Computed values

- Au substituted at the Ta position in non-crystalline Ta4N, average over sites: PBEsol on r2SCAN geometries (remark: not checked against measurements; a learned potential made the glass; sites were chosen for an easy hop of the host's atom) migration barrier into a neighboring Ta vacancy 0.90 eV
- P substituted at the Ta position in non-crystalline Ta50Si20N30, average over sites: PBEsol on r2SCAN geometries (remark: not checked against measurements; a learned potential made the glass; some hops don't start from their lowest state; sites were chosen for an easy hop of the host's atom) migration barrier into a neighboring Ta vacancy 0.32 eV
- Ge substituted at the Ta position in non-crystalline Ru37Ta37N26, average over sites: r2SCAN (remark: not checked against measurements; a learned potential made the glass; only 1 site gave a value; sites were chosen for an easy hop of the host's atom) migration barrier into a neighboring Ta vacancy 0.66 eV